Calculated properties

Q: What does DFT-r2SCAN give for a ruthenium interstitial defect in cubic perovskite strontium titanium oxide (remark: the spin is unsure; a lower state may be missing)?
A: The Ru site-projected magnetic moment inside the PAW augmentation sphere, defect charge +1 is 0.87 μ_B.

Task: estimate the DFT-r2SCAN result for interstitial Ru in GaAl7N8 (Cm) (an ordered alloy) (remark: the spin is unsure; a lower state may be missing).
Answer: Ru site-projected magnetic moment inside the PAW augmentation sphere, defect charge +1 0.72 μ_B and Ru site-projected magnetic moment inside the PAW augmentation sphere, defect charge -1 0.66 μ_B